First-principles data

PBEsol run on gallium aluminum phosphide GaAlP₂ in R3m finished: volume = 20 Å³/atom